First-principles data

HSE06 predicts that TiTaCr (space group Imma) has an energy of formation of 0.33 eV/atom.

SevenNet-l3i5 (machine-learned potential) predicts that Fe3Co3Pd2 (space group Fmmm) has an energy of formation of 0.01 eV/atom.

r2SCAN predicts that Pb2HgO2Cl2 (space group C2/m) has an energy of formation of -1.16 eV/atom.

GAM predicts that Pb7S5SeTe (space group R3m) (remark: doubtful: it includes the strain energy of another functional's geometry) has an energy of formation of -0.38 eV/atom.

MACE-MPA-0 (machine-learned potential) predicts that Co2MnNi6 (space group C2/m) has an energy of formation of -0.01 eV/atom.

MACE-MPA-0 (machine-learned potential) predicts that Ni2B (space group P63/mmc) has an energy of formation of -0.11 eV/atom. In the lab, Ni2B (tetragonal, I4/mcm) shows a formation enthalpy of -63.8 kJ/mol (298 K).

r2SCAN+rVV10 gives W2SnTe4Se2 (space group P3m1) an energy of formation of -0.08 eV/atom.

PET-OMat-S (machine-learned potential) gives HgSn2Se3 (space group I4/mmm) an energy of formation of -0.31 eV/atom.

HSE06 predicts that IrPt2CoAl4 (space group Cmmm) (remark: doubtful: it includes the strain energy of another functional's geometry) has an energy of formation of -0.95 eV/atom.

AM05 predicts that Ta2Ru4CoNi (space group P4/mmm) (remark: doubtful: it includes the strain energy of another functional's geometry) has an energy of formation of -0.21 eV/atom.

MACE-MPA-0 (machine-learned potential) gives CoNiAg2 (space group P-6m2) an energy of formation of 0.37 eV/atom.

r2SCAN predicts that WTaSi4C6 (space group P3m1) has an energy of formation of -0.01 eV/atom.

MACE-MPA-0 (machine-learned potential) predicts that Al3Ga4P6As (space group R3m) has an energy of formation of -0.50 eV/atom.

HSE06 predicts that Ba2MnZnO2SeS (space group P3m1) has an energy of formation of -1.98 eV/atom.

PBEsol predicts that Ta2MnIn (space group P4/mmm) has an energy of formation of 0.01 eV/atom.

PBEsol gives ordered Cd0.875Zn0.125Se0.125Te0.875 (space group R3m) an energy of formation of -0.38 eV/atom.

r2SCAN gives Ca3Ga (space group P4/mmm) an energy of formation of -0.26 eV/atom.

rev-vdW-DF2 gives ZrW4Se10 (space group P-3m1) (remark: doubtful: it includes the strain energy of another functional's geometry) an energy of formation of -0.46 eV/atom.

r2SCAN predicts that ordered Cu2Al0.5Ga0.5 (space group Pmmm) has an energy of formation of -0.14 eV/atom.

r2SCAN predicts that ordered YSc0.5In0.5N2 (space group I-4m2) has an energy of formation of -1.50 eV/atom.

r2SCAN gives CaZnOS (space group Cmc21) an energy of formation of -2.11 eV/atom.

LDA predicts that Ir2Mo2Si3Ge (space group P4mm) has an energy of formation of -0.26 eV/atom.

r2SCAN gives Ag2InF5 (space group Cmcm) (remark: doubtful: it includes the strain energy of another functional's geometry) an energy of formation of -1.95 eV/atom.

WC gives PtIrGeSi (space group Pm) (remark: doubtful: it includes the strain energy of another functional's geometry) an energy of formation of -0.61 eV/atom.

r2SCAN+D3(BJ)-ATM gives C8H4Cl2O2 (space group C2/c) (remark: doubtful: it includes the strain energy of another functional's geometry) an energy of formation of -0.18 eV/atom.

SCAN+rVV10 predicts that Al3B5N5P3 (space group P3m1) has an energy of formation of -0.34 eV/atom.

MACE-MPA-0 (machine-learned potential) gives RuPt3GeSi3 (space group R3) an energy of formation of -0.42 eV/atom.

r2SCAN predicts that InGaO3 II has an energy of formation of -2.00 eV/atom.

PBEsol predicts that CrCu3 (space group I4/mmm) (remark: not the ground state) has an energy of formation of 0.27 eV/atom.

HSE06 predicts that ZrZnInAl (space group Pmmm) has an energy of formation of -0.42 eV/atom.

PET-OMat-S (machine-learned potential) gives nickeline (NiAs) (space group P63/mmc) an energy of formation of -0.28 eV/atom. Experiment gives it a formation enthalpy of -72 kJ/mol (hexagonal, 298 K).

SevenNet-l3i5 (machine-learned potential) predicts that Au3Cu4In2 (space group C2/m) has an energy of formation of -0.07 eV/atom.